DFT results

compound	system	method	remark	activation barrier relative to the adsorbed reactant [eV]	transition-state energy relative to the gas-phase reactant [eV]
reaction AlH3(N(CH3)3)* → AlH2(N(CH3)3)* + H* on Al-terminated θ-CuAl2(001) precovered with 1.1 hfac per nm²	1.83 nm² cell, hfac: hexafluoroacetylacetonate	r2SCAN+rVV10//rev-vdW-DF2	the same calculation in rev-vdW-DF2 missed its lab check on clean surfaces' barriers	0.30	-1.89